a single Ru adatom on Co(0001) under 3% of biaxial tension by transition-state theory on RPBE (remark: not checked against measurements; only a scale, as the barrier is under 3 kT) → rate per path of hopping in the easiest direction (250 °C) 1.5e+11 s⁻¹, rate per path of hopping in the easiest direction (400 °C) 2.6e+11 s⁻¹
single Ru adatom on W(110)-(2×1)-O with 0.5 ML of O in threefold hollow sites by transition-state theory on r2SCAN+rVV10 (remark: this method missed its lab check on barriers; the adatom is metastable, as it's lower once it enters or rearranges the surface) → rate per path of hopping in the easiest direction (25 °C) 1.9e-06 s⁻¹, rate per path of hopping in the easiest direction (100 °C) 0.0092 s⁻¹, rate per path of hopping in the easiest direction (250 °C) 150 s⁻¹, rate per path of hopping in the easiest direction (400 °C) 32000 s⁻¹
isolated Mo adatom on Ru(0001) covered with 0.25 ML of N by transition-state theory on RPBE (remark: not checked against measurements; the added element's arrangement is assumed; the prefactor is assumed, and may be tenfold off) → rate per path of hopping in the easiest direction (25 °C) 5.5 s⁻¹, rate per path of hopping in the easiest direction (100 °C) 1800 s⁻¹, rate per path of hopping in the easiest direction (250 °C) 1.5e+06 s⁻¹, rate per path of hopping in the easiest direction (400 °C) 6.4e+07 s⁻¹
a single Ir adatom on bare TiN(100) by transition-state theory on r2SCAN+rVV10 (remark: this method missed its lab check on barriers) → rate per path of hopping in the easiest direction (25 °C) 140 s⁻¹, rate per path of hopping in the easiest direction (100 °C) 13000 s⁻¹, rate per path of hopping in the easiest direction (250 °C) 2.4e+06 s⁻¹, rate per path of hopping in the easiest direction (400 °C) 4.3e+07 s⁻¹
single Cu adatom on graphene under 3% of biaxial tension by transition-state theory on PBEsol with r2SCAN+rVV10's prefactor (remark: the same calculation in r2SCAN+rVV10 missed its lab check on barriers; only a scale, as the barrier is under 3 kT) → rate per path of hopping in the easiest direction (25 °C) 6.3e+11 s⁻¹, rate per path of hopping in the easiest direction (100 °C) 7.9e+11 s⁻¹, rate per path of hopping in the easiest direction (250 °C) 1e+12 s⁻¹, rate per path of hopping in the easiest direction (400 °C) 1.2e+12 s⁻¹
single B adatom on the Cu(111) surface by transition-state theory on RPBE with r2SCAN+rVV10's prefactor (remark: the same calculation in r2SCAN+rVV10 missed its lab check on barriers) → rate per path of hopping in the easiest direction (25 °C) 2.8e+11 s⁻¹
a single Ru adatom on Ta(110) with Mo in a quarter of its top layer by transition-state theory on RPBE with r2SCAN+rVV10's prefactor (remark: not checked against measurements; the added element's arrangement is assumed) → rate per path of hopping in the easiest direction (25 °C) 0.13 s⁻¹, rate per path of hopping in the easiest direction (100 °C) 55 s⁻¹, rate per path of hopping in the easiest direction (250 °C) 57000 s⁻¹, rate per path of hopping in the easiest direction (400 °C) 2.6e+06 s⁻¹
a single Mo adatom on two layers of pseudomorphic Rh on Ir(111) by transition-state theory on RPBE with PBEsol's prefactor (remark: not checked against measurements; the added element's arrangement is assumed) → rate per path of hopping in the easiest direction (25 °C) 22000 s⁻¹, rate per path of hopping in the easiest direction (100 °C) 960000 s⁻¹, rate per path of hopping in the easiest direction (250 °C) 7.3e+07 s⁻¹, rate per path of hopping in the easiest direction (400 °C) 8e+08 s⁻¹